First-principles data

hydrogen diffusion from below toward the Mo(100) surface, 10.1 hydrogen adatoms per square nanometer (8 per cell), all left on the surface but the most weakly bound, which reaches its best buried site no deeper than 2.15 Å from its best site 2.15 to 4.3 Å down / r²SCAN+rVV10 on rescaled rev-vdW-DF2 geometries (remark: not checked against measurements) / overall energy barrier without zero-point correction 0.23 eV
amorphous In-Zn-O with In:Zn = 1:2, O atom (bonded to 1 In and 3 Zn; 3.69 Å from the defect) at an O vacancy with one H 2.9 Å away (charge -1; as H on metal; the missing O was bonded to 4 Zn; the metals nearest to the vacant site are Zn at 1.5 Å, Zn at 1.6 Å, Zn at 1.8 Å, Zn at 2.3 Å and Zn at 3.2 Å) / DFT-r2SCAN (remark: not checked against measurements; a learned potential made the glass; it may ionize in a larger cell; metals trap two of the electrons, and in HSE06 such forms are almost never as stable as charge +1; without the cell's charged background, about 0.2 eV higher per unit of positive charge; with the core hole its sign may differ) / O 1s binding energy shift without final-state effects, relative to the O average in the defect-free film -0.18 eV / O 1s binding energy shift without final-state effects, relative to the same atom in the absence of the defect -0.06 eV
O vacancy with added H near the amorphous ZrO2/amorphous Al2O3 interface, depth in a-Al2O3 = 5.2 Å, relative to interface 1 / HISS (remark: one site in one model; the passivant doesn't stay bonded at the defect; a nearby site is lower; a lower state of another sort isn't counted; includes a wider rearrangement of the stack; its depth differs with its charge; the same calculation in HSE06 missed its lab check) / E(+3/+1) − EV, with EV of amorphous ZrO2 3.14 eV
amorphous Ga2O3, O atom (bonded to 3 Ga; 3.15 Å from the defect) at an O vacancy holding two H (charge +2; as one H on metal and a hydroxyl; the missing O was bonded to 3 Ga; nearest metals Ga at 1.8 Å, Ga at 1.9 Å, Ga at 2.3 Å, Ga at 3.0 Å and Ga at 3.7 Å) / HSE06 on r²SCAN geometries (remark: such values missed their lab check; a learned potential made the glass) / NQCC C_Q for ¹⁷O 4.81 MHz
β-Si3N4(0001) with 6.0 F and 6.0 NH per nm², etch step (*N)2(*NH)SiF + Cl(g) → (*N)2SiClF + *NH• (Cl• breaking the Si-N back bond (to *NH), from the Si side), 1.50 nm² cell / HSE06-D3(BJ)//r²SCAN+rVV10 with a ωB97M-V cluster correction (remark: r2SCAN+rVV10 missed its lab check on barriers; a higher saddle may lie on the way; a lower path may exist; any barrier to the etchant's arrival is left out; semilocal DFT tends to lower or remove radicals' barriers; the saddle covers only a later part of the step; the saddle may be that of another motion; without the halogen atom's spin-orbit coupling) / TS energy relative to separated reactants 4.35 eV
bond-breaking attack by aqueous OH⁻, with N(CH3)4⁺ present, on the Si–C bond of the low-k SiOCH model cluster Si(OH)F2–CH3, microsolvated by 3 additional H2O, c(preassociated etchant) = 1 mol/L, associative path / PBE0-D3(BJ)/SMD//B3LYP-D4 (remark: this method missed its lab check; the change with temperature is unreliable) / decadic logarithm of the Eyring–Polanyi rate per bond in s⁻¹ at 80 °C with the pre-formed etchant complex at 1 mol dm⁻³ -7.9
zinc-blende gallium arsenide (space group #216), gallium antisite on the arsenic site next to a gallium antisite on the arsenic site (Ga_{As}–Ga_{As}), charge -2, atom: As with 4 Ga at 2.40 to 2.46 Å, 3.9 Å from the defect / DFT-r2SCAN / net Bader charge on As in the ground state -0.68 e / change in As Bader charge relative to the perfect crystal -0.01 e
bare rutile SnO2(110), ordered monolayer of the thiol C10H5F17S (R-SH → RS* + H*, R = 1H,1H,2H,2H-perfluorodecyl, H* on a surface anion), Γ = 2.33 molecules nm⁻², 1/cell / r²SCAN+rVV10 on rev-vdW-DF2 geometries (remark: not checked against measurements; sensitive to the slab's thickness) / SAM formation energy per molecule vs the unfunctionalized surface and gas-phase precursor (negative if exothermic) -2.90 eV
4H-SiC (space group P63mc), C on Si's site next to Ga on Si's site, 4H polytype, charge -1, Cs symmetry, local vibrational mode: the 2nd highest of 4, mostly of atoms other than the defect's C, in a phonon gap / HSE06 at r²SCAN's lattice (remark: its lab check passed, but had no case like this) / harmonic frequency 701 cm-1
a-InGaZnO (In:Ga:Zn = 2:3:1), Ga atom (bonded to 4 O; 3.96 Å from the defect) at interstitial H (charge -1; as a hydroxyl; nearest metals Ga at 2.5 Å, In at 2.7 Å, In at 2.8 Å, In at 3.0 Å and Ga at 3.0 Å) / DFT-r2SCAN (remark: not checked against measurements; a learned potential made the glass; it may ionize in a larger cell; metals trap two of the electrons, and in HSE06 such forms are almost never as stable as charge +1; without the cell's charged background, about 0.2 eV higher per unit of positive charge; with the core hole its sign may differ) / Ga 1s binding energy shift without final-state effects, relative to the Ga average in the defect-free film -0.12 eV / Ga 1s binding energy shift without final-state effects, relative to the same atom in the absence of the defect 0.08 eV
single indium adatom supported on monolayer HfS2 in the 1T phase / r²SCAN+rVV10 (remark: may depend on the cell and k-mesh) / nearest-neighbor S distance at the saddle point of the minimum-barrier hop 2.80 Å / height h at the TS of the most favorable hop, above the top atom of the clean surface 2.10 Å / atoms-in-molecules (AIM) charge at the saddle point of the minimum-barrier hop 0.74 e / Hirshfeld spin moment (absolute value) of the diffusing adatom at the top of the lowest hopping barrier 0.00 μ_B
amorphous Ga-Zn oxide (Ga:Zn = 1:5), O atom (bonded to 1 Ga and 3 Zn; 3.76 Å from the defect) at interstitial H (charge -1; as a hydroxyl; nearest metals Zn at 2.4 Å, Zn at 2.4 Å, Zn at 2.5 Å, Ga at 2.6 Å and Zn at 2.8 Å) / DFT-r2SCAN (remark: such values missed their lab check; a learned potential made the glass; metals trap two of the electrons, and in HSE06 such forms are almost never as stable as charge +1; the sign means little, as η is near 1) / NQCC C_Q for ¹⁷O -3.03 MHz / asymmetry parameter η of the electric field gradient tensor 0.92